Calculated properties

DFT (r2SCAN) predicts that magnesium zinc oxide (Mg₂Zn₃O₅) (space group R3m) has a conduction-band effective mass of 0.27 m0.
DFT (PBEsol) predicts that LiSiNO (space group Pmmn) has a conduction-band effective mass of 0.54 m0.
HLE17 gives AuNCO (space group Cmcm) a conduction-band effective mass of 1.22 m0.
GLLB-SC gives barium zinc phosphide (BaZn₂P₂) (space group P-3m1) a conduction-band effective mass of 0.16 m0.
DFT (r2SCAN) predicts that CdBe₂S₂Se (space group Imm2) has a conduction-band effective mass of 0.46 m0.
optPBE-vdW gives Al3Sb2As (space group Cm) a conduction-band effective mass of 0.11 m0.
DFT (r2SCAN) predicts that strontium lead tin oxide (SrPbSn₂O₆) (space group Imm2) has a conduction-band effective mass of 0.47 m0.
PBEsol+SOC gives sodium aluminum indium hydride (Na₂AlInH₈) (space group Amm2) a conduction-band effective mass of 0.67 m0.
DFT (PBEsol) gives sodium strontium iodide (Na₂SrI₄) (space group C2/m) (remark: doubtful) a conduction-band effective mass of 0.60 m0.
N12 predicts that ZnAc2O4 (space group I4/mmm) has a conduction-band effective mass of 0.51 m0.
PBEsol+U gives BiAsO₄ (space group Pbcn) a conduction-band effective mass of 0.69 m0.
r2SCAN+D3(BJ) gives KNO3 (space group R3m) (-0.5% biaxial strain in the (10-10) plane) a conduction-band effective mass of 2.90 m0.
DFT (r2SCAN) gives RbZn₂BO₃Cl₂ (space group R32) a conduction-band effective mass of 0.49 m0.
DFT (PBEsol) predicts that Y₂Si₂Se₇ (space group C2/m) has a conduction-band effective mass of 0.29 m0.
HLE16 predicts that MgZn₄SSe₄ (space group R3m) has a conduction-band effective mass of 0.23 m0.
mBJ predicts that Al₂TeSe₄ (space group I4/m) has a conduction-band effective mass of 0.82 m0.
DFT (r2SCAN) gives Rb2TeO4 (space group I4/mmm) a conduction-band effective mass of 0.69 m0.
vdW-DF3-opt1 predicts that Sr2Al2Si2PN5 (space group P1) has a conduction-band effective mass of 0.75 m0.
DFT (PBEsol) predicts that rubidium scandium chloride (Rb₂ScCl₅) (space group P4/mmm) (remark: doubtful) has a conduction-band effective mass of 2.55 m0.
DFT (LDA) gives cesium potassium silver antimonide (CsKAgSb) (space group Ama2) a conduction-band effective mass of 0.61 m0.
DFT (PBEsol) gives GaBP₂ (space group Cm) a conduction-band effective mass of 0.39 m0.
DFT (r2SCAN) predicts that magnesium mercury telluride (MgHgTe₂) (space group Pmn2₁) has a conduction-band effective mass of 0.09 m0.
MS0 gives HgGa4P4Se (space group R3m) a conduction-band effective mass of 0.10 m0.
DFT (r2SCAN) predicts that SrPbS2 (space group P4/mmm) has a conduction-band effective mass of 0.18 m0.
DFT (PBEsol) gives HgSc4As4Se (space group R3m) (remark: doubtful) a conduction-band effective mass of 2.33 m0.
SCAN+rVV10 gives RbGeAs (space group P3m1) (remark: doubtful: the gap is so narrow that the bands may be inverted) a conduction-band effective mass of 0.24 m0.
optB86b-vdW predicts that lithium niobium oxide (LiNb₃O₈) (space group Cm) (remark: doubtful) has a conduction-band effective mass of 2.90 m0.
DFT (r2SCAN) predicts that magnesium mercury sulfide (Mg₂HgS₃) (space group Cc) has a conduction-band effective mass of 0.26 m0.
LDA (VWN) predicts that LiZrRuBi intermetallic (space group F-43m) has a conduction-band effective mass of 0.26 m0.
rev-vdW-DF2 predicts that CsHSe (space group I4mm) has a conduction-band effective mass of 0.39 m0.
DFT (r2SCAN) predicts that MgHg₃TeSe₃ (space group Cm) (remark: doubtful: the gap is so narrow that the bands may be inverted) has a conduction-band effective mass of 0.04 m0.
DFT (LDA) gives Bi₄P₂Se₃ (space group P-3m1) (remark: doubtful: the gap is so narrow that the bands may be inverted) a conduction-band effective mass of 0.11 m0.